Computed values

harmonic transition-state theory on r2SCAN+rVV10//rev-vdW-DF2 run on the reaction HI* → H* + I* on Rh(111) precovered with 6.0 I per nm², 1.01 nm² cell (remark: the same calculation in rev-vdW-DF2 missed its lab check on clean surfaces' barriers; the saddle is mainly another motion than the bond's breaking; the slab's lower magnetic state isn't used) finished: log10 of the forward rate constant in s⁻¹ (200 °C) = 11.3, log10 of the forward rate constant in s⁻¹ (300 °C) = 11.7, log10 of the forward rate constant in s⁻¹ (400 °C) = 11.9, log10 of the backward rate constant in s⁻¹ (300 °C, per site at unit coverages) = 3.3
harmonic transition-state theory on optB88-vdW//rev-vdW-DF2 run on N–Si bond scission of SiN* to N* + Si* over Ir(111) (remark: the same calculation in rev-vdW-DF2 missed its lab check on barriers) finished: log10 of the forward rate constant in s⁻¹ (200 °C) = 10.1, log10 of the forward rate constant in s⁻¹ (300 °C) = 10.5, log10 of the forward rate constant in s⁻¹ (400 °C) = 10.8, log10 of the backward rate constant in s⁻¹ (300 °C, per site at unit coverages) = 5.8
harmonic transition-state theory on rev-vdW-DF2 run on reaction star-C4* → CCC* + C* on Al/Sc-terminated Al3Sc(111), star-C4: three bare carbon atoms around a fourth (remark: this method missed its lab check on barriers) finished: log10 of the forward rate constant in s⁻¹ (200 °C) = -6.6, log10 of the forward rate constant in s⁻¹ (300 °C) = -3.1, log10 of the forward rate constant in s⁻¹ (400 °C) = -0.6
harmonic transition-state theory on rev-vdW-DF2 run on reaction Ru(cymene)* + O* → Ru(cyclo[C(CH(CH2)(CH3))CHCHC(CH3)CHCH])* + OH* on Ru(10-15), cymene: p-cymene (remark: this method missed its lab check on barriers) finished: log10 of the forward rate constant in s⁻¹ (200 °C, per site at unit coverages) = -2.4, log10 of the forward rate constant in s⁻¹ (300 °C, per site at unit coverages) = 0.3, log10 of the forward rate constant in s⁻¹ (400 °C, per site at unit coverages) = 2.1, log10 of the backward rate constant in s⁻¹ (300 °C, per site at unit coverages) = 0.2
harmonic transition-state theory on RPBE//rev-vdW-DF2 run on reaction B2* → 2 B* on Al-terminated θ-CuAl2(001) (remark: the saddle has no imaginary mode on a rigid slab; the surface itself rearranges; the barrier may be too low, as DFT didn't follow the whole path) finished: log10 of the forward rate constant in s⁻¹ (200 °C) = 2.5, log10 of the forward rate constant in s⁻¹ (300 °C) = 4.4, log10 of the forward rate constant in s⁻¹ (400 °C) = 5.7, log10 of the backward rate constant in s⁻¹ (300 °C, per site at unit coverages) = 4.6
harmonic transition-state theory on rev-vdW-DF2 run on the reaction C2H2* → CHC* + H* on Si-terminated Mo5Si3(110) (remark: this method missed its lab check on barriers) finished: log10 of the forward rate constant in s⁻¹ (200 °C) = -2.2, log10 of the forward rate constant in s⁻¹ (300 °C) = 0.6, log10 of the forward rate constant in s⁻¹ (400 °C) = 2.5, log10 of the backward rate constant in s⁻¹ (300 °C, per site at unit coverages) = 2.6, log10 of the reaction probability per collision from the gas (300 °C) = 0.0
harmonic transition-state theory on r2SCAN+rVV10//rev-vdW-DF2 run on TaH2(ads) → TaH(ads) + H(ads) on ε-TaN(10-11) (N termination) (remark: the same calculation in rev-vdW-DF2 missed its lab check on barriers; no saddle, as the path falls straight to the products) finished: log10 of the forward rate constant in s⁻¹ (200 °C) = 7.2, log10 of the forward rate constant in s⁻¹ (300 °C) = 8.1, log10 of the forward rate constant in s⁻¹ (400 °C) = 8.8, log10 of the backward rate constant in s⁻¹ (300 °C, per site at unit coverages) = 8.8
harmonic transition-state theory on optB88-vdW//rev-vdW-DF2 run on MoOBr2* → MoBr2* + O* on Mo(110) (remark: the same calculation in rev-vdW-DF2 missed its lab check on barriers; the saddle has no imaginary mode on a rigid slab; the barrier may be too low, as DFT didn't follow the whole path) finished: log10 of the forward rate constant in s⁻¹ (200 °C) = 12.3, log10 of the forward rate constant in s⁻¹ (300 °C) = 12.3, log10 of the forward rate constant in s⁻¹ (400 °C) = 12.2, log10 of the backward rate constant in s⁻¹ (300 °C, per site at unit coverages) = 5.7